Simulation summary

Q: What does optB88-vdW//rev-vdW-DF2 give for dissociation of adsorbed SiFI2 into adsorbed SiI2 and an adsorbed F atom on Si-terminated MnP-type RhSi(011) (axes b < a < c) (remark: the same calculation in rev-vdW-DF2 missed its lab check; a lower path, on which other bonds change too, may exist)?
A: The energy barrier for the surface reaction from the adsorbed initial state is 0.55 eV.

Q: What does r²SCAN ΔSCF on r²SCAN+rVV10 geometries give for a Cl atom (bonded to Ti and Si of the surface) of reacted Si2Cl6 (split into Cl2Si2 (on Si and Ti), 3 × Cl (on Ti) and Cl (on Si and Ti)) on pristine C54 TiSi2(001) (0.64 nm⁻² coverage) (remark: not checked against measurements; the thin slab distorts; the surface is metastable, as it has a lower form; other products may be lower)?
A: The Cl 2p3/2 BE shift (after adding the work function of the surface without adsorbates, reference: Cl attached to Si in Si2Cl6 vapor) is -4.38 eV, the initial-state component of the Cl 2p3/2 binding energy shift with respect to Cl bound to Si in gaseous Si2Cl6, vacuum-referenced by adding the adsorbate-free surface's work function is -1.40 eV and the final-state effect on the Cl 2p3/2 core-electron binding energy shift from Cl bonded to Si in gaseous Si2Cl6, with energy scales aligned by adding the adsorbate-free surface's work function is -2.98 eV.

Q: What does DFT (PBEsol) give for Au_6 on unpassivated Si(100) p(2×2) (buckled-dimer reconstruction) (most stable structure located, not reacted with the substrate) (remark: the same calculation in r2SCAN+rVV10 missed its lab check; may include a change of the surface itself; a larger cell may hold a lower, longer shape; rests on an intact structure that is metastable against reacting with the surface)?
A: The energy gain per atom on clustering of isolated adatoms (positive if clustering is favourable) is 0.20 eV and the energy required to detach a single atom from the cluster onto the bare surface as an isolated adatom is 0.23 eV.

Task: estimate the ωB97M-V//ωB97X-D3(BJ) result for the bimolecular gas-phase abstraction step SiH3 + SiCl(CH3)3 → SiH3Cl + Si(CH3)3.
Answer: enthalpy change from reactants to products at 298 K 41.8 kJ mol⁻¹, reaction Gibbs free energy (T = 100 °C, p = 1 bar) 38.7 kJ mol⁻¹, reaction Gibbs free energy (T = 200 °C, p = 1 bar) 38.0 kJ mol⁻¹, reaction Gibbs free energy (T = 300 °C, p = 1 bar) 37.5 kJ mol⁻¹ and reaction Gibbs free energy (T = 400 °C, p = 1 bar) 37.0 kJ mol⁻¹

Task: estimate the r²SCAN on r²SCAN+rVV10 geometries result for the adsorbed product of the step O-SiH(NMe2)2* + H2O → O-SiH(NMe2)(OH)* + HNMe2 (earlier: SiH(NMe2)3 binds at O-H and loses NMe2 as HNMe2) on α-cristobalite SiO2(101) slab with single (Q3) silanols at a coverage of 4.9 nm⁻² (0.61 nm⁻² coverage) (remark: the product may have lower forms).
Answer: adsorbate-induced vacuum level shift relative to the adsorbate-free surface -0.28 eV

Task: estimate the DD-RSH-CAM result for C incorporated on the Ti sublattice in rutile (TiO2).
Answer: highest thermodynamically stable charge state 4 e and minimum stable charge state 0.00 e

Q: What does r²SCAN+rVV10 give for the reaction O-H* + MoO2Cl2 → O-MoO2Cl* + HCl (first ligand exchange) on 4H-SiC(0001), with one OH on each top Si atom (0.98 nm² cell) (remark: on the hexagonally stacked one of this polytype's two terraces)?
A: The ZPE(TS) − ZPE(adsorbed state) is -0.06 eV, the zero-point vibrational energy (ZPVE) correction to the TS energy, relative to the separated reactants is -0.04 eV, the zero-point vibrational energy (ZPVE) correction to the adsorption energy of the reactant before it reacts is 0.02 eV and the ZPE contribution to the overall reaction energy, with reactants and products both at infinite separation is -0.13 eV.

Q: What does rev-vdW-DF2 give for BH2OC(CH3)(CHC(CH3)(O)) adsorbed on Co(0001) (remark: this method missed its lab check on binding energies)?
A: The harmonic Gibbs free energy of adsorption at 10 Pa and 200 °C is -0.28 eV, the harmonic Gibbs free energy of adsorption at 10 Pa and 300 °C is 0.04 eV and the harmonic Gibbs free energy of adsorption at 10 Pa and 400 °C is 0.34 eV.

Q: What does CCSD(T)//ωB97X-D3(BJ) give for the gas-phase dissociative electron attachment e⁻ + GaH2(SiMe3) → GaH2⁻ + SiMe3 (remark: not checked against measurements)?
A: The thermochemical threshold at 0 K is 1.79 eV.

Q: What does HSE06 hybrid DFT give for F incorporated on the O sublattice in bixbyite In2O3?
A: The shortest F–In bond length, q = +1 is 2.23 Å and the off-center displacement of F (charge state +1) is 0.11 Å.

Task: estimate the rev-vdW-DF2 result for SiHBr3 adsorbed on Si-terminated tetragonal WSi2(112) (remark: this method missed its lab check on binding energies).
Answer: harmonic Gibbs free energy of adsorption at 10 Pa and 200 °C 0.78 eV, harmonic Gibbs free energy of adsorption at 10 Pa and 300 °C 1.04 eV and harmonic Gibbs free energy of adsorption at 10 Pa and 400 °C 1.29 eV

Task: estimate the spin-polarized r²SCAN+rVV10 on geometries relaxed without spin result for a short-circuited VN(111)/HfO2(111)/VN(111) capacitor with a ferroelectric Pca2_1 film and N-terminated electrodes (6-cation-layer film, NaCl-type VN coherently strained to it, single domain, atomically abrupt interfaces, cubic fluorite as the polarization reference) (remark: the same calculation in r2SCAN+rVV10 missed its lab check; the electrode is strained by up to 7.3%; an electrode reconstructed; sensitive to the k-mesh; sensitive to spin; includes any change in the interface's bonding).
Answer: ΔΦB for electrons (P away from electrode − P toward electrode) -0.13 eV

Q: What does transition-state theory on r²SCAN+rVV10 give for tetrakis(dimethylamido)hafnium adsorbed on a full inhibitor layer of trimethylamine (bound by NMe3 → C3H8N* + ½ H2; 3.4 per nm²), less one molecule per cell, on clean W(110) (1.48 nm² surface unit cell) (remark: not checked against measurements; with estimated vibrations)?
A: The Arrhenius E_des for intact molecular desorption at 250 °C is 0.79 eV, the log10(ν_des / s⁻¹) for desorption of the intact molecule at 250 °C is 19.1, the log10 of the molecular desorption rate constant in s⁻¹ at 150 °C is 9.7, the log10 of the molecular desorption rate constant in s⁻¹ at 250 °C is 11.5 and the log10 of the molecular desorption rate constant in s⁻¹ at 350 °C is 12.7.

Q: What does DFT (PBEsol) give for the 180° domain wall on (010) in polar orthorhombic (Pca21) HfO2 (with the tetragonal pattern reversed and the polar layers shifted by half a cell, strained across the polar axis by 0% along a and -1.5% along b) (remark: not checked against measurements; a lower form on the path isn't counted)?
A: The domain-wall energy is 318 mJ/m² and the barrier for the whole wall to move one step, with oxygen staying in its cation tetrahedron is 558.2 mJ/m².

Q: What does B2GP-PLYP-D3(BJ)//ωB97X-D3(BJ) give for the gas-phase dissociative electron attachment e⁻ + SiMe2(OtBu) → SiMe2⁻ + OtBu (remark: not checked against measurements)?
A: The thermochemical threshold at 0 K is 3.50 eV.

Q: What does RPBE//rev-vdW-DF2 give for the dissociation of adsorbed OH into adsorbed H and O on Ru(10-11)?
A: The energy barrier for the surface reaction from the adsorbed initial state is 0.74 eV.

Q: What does HSE06//r²SCAN+rVV10 give for initially bare Ge(100), with buckled dimers (p(2×2)), after adsorbing 6.3 HF per nm² (1.28 nm² cell) (remark: a rebuilt layer, which a real surface needn't reach; r2SCAN+rVV10 missed its lab check on level shifts)?
A: The ΔV_vac relative to the unmodified surface, referenced to the bulk-like potential in the slab interior is 0.93 eV.

Task: estimate the RPBE//r²SCAN+rVV10 result for the reaction Al(CH3)2* + F* + Al(CH3)3(g) → Al(CH3)3* + AlF(CH3)2(g) at a top Al atom (originally bonded to 5 F) on α-AlF3(01-12) at the pentacoordinated surface site (surface unit cell of 1.92 nm²) (remark: not checked against measurements; a state may be metastable; includes a rearrangement of the surface).
Answer: ΔE of ligand uptake 0.51 eV

Q: What does LAK on r²SCAN geometries give for a Ga atom (bonded to 5 O; to 4 O without the defect; 3.57 Å from the defect) at an O vacancy holding one H (charge -1; as H on metal; the missing O was bonded to 1 In, 1 Ga and 2 Zn; nearest metals Ga at 1.5 Å, Zn at 1.9 Å, Zn at 2.6 Å, In at 2.7 Å and Ga at 3.6 Å) in amorphous indium gallium zinc oxide with an atomic ratio of In:Ga:Zn = 1:3:2 (remark: such values missed their lab check; a learned potential made the glass; it may ionize in a larger cell; metals trap two of the electrons, and in HSE06 such forms are almost never as stable as charge +1)?
A: The ⁷¹Ga QCC (C_Q) is 12.4 MHz.

Task: estimate the rev-vdW-DF2 result for substitutional C at a lattice site 0.7 Å below the stepped Ir(211) surface (C moves off-site on relaxation) (remark: metastable, as a structure with a displaced host atom lies over 1 eV lower).
Answer: height of the carbon atom over the uppermost atoms of the pristine surface -2.00 Å, C offset from the lattice site 1.71 Å, nearest-neighbor C–Ir distance 1.99 Å, QTAIM charge of C -0.50 e and largest atomic displacement in the host lattice 0.16 Å

Q: What does r²SCAN+rVV10 give for a rhombohedral-stacked WS2 bilayer in the AbA BcB configuration (with +2% biaxial strain applied, stacking notation starts at the bottom, capitals mark anions) (remark: not checked against measurements)?
A: The valence band maximum at the Γ point with respect to the top-surface vacuum level is -5.428 eV, the share of the VBM partial charge density in layer 1 from the bottom is 46 %, the share of the VBM partial charge density in layer 2 from the bottom is 54 %, the energy of the conduction band bottom at K with the top-side vacuum level set to zero is -4.412 eV, the layer 1 contribution to the CBM (layers counted from the bottom) is 100 % and the layer 2 contribution to the CBM (layers counted from the bottom) is 0.00 %.

Q: What does r²SCAN with HSE06 band edges give for Mo incorporated on the Ba sublattice in tetragonal perovskite BaTiO3 (remark: the perfect host is probably unstable at 0 K; a charge may not be stable; such peaks were too low in GaN)?
A: The photoluminescence peak energy for radiative recombination of a valence-band hole with the defect in charge state +3 is 1.13 eV.

Task: estimate the r²SCAN-D4//ωB97X-D3(BJ) result for the gas-phase dissociative electron attachment e⁻ + Ru(C4H6)(CO)3 → Ru(CO)3⁻ + 1,3-C4H6 (ligand: butadiene) (remark: not checked against measurements).
Answer: thermochemical threshold at 0 K 0.75 eV

Task: estimate the ωB97M-V//ωB97X-D3(BJ) result for the gas-phase dissociative ionization e⁻ + AlMe2(OCH2CF3) → AlMe(OCH2CF3) + CH3⁺ + 2 e⁻ (remark: not checked against measurements).
Answer: thermochemical threshold at 0 K 13.40 eV